Computed values

Compound & Symmetry & Theory & Calculated optical absorption onset relative to E$_g$ [eV] & Photon energy hν at the 10 per micron onset of direct absorption [eV] & Coefficient of direct absorption for 589 nm light [per μm] & Ideal solar cell efficiency for a 0.5 μm thick absorber with direct absorption only [%] \\
\hline
BiInSn$_2$Se$_5$ & Cmc2$_1$, No. 36 & r2SCAN shifted to the HSE06 gap+SOC & 0.08 & 1.66 & 36 & 29.2 \\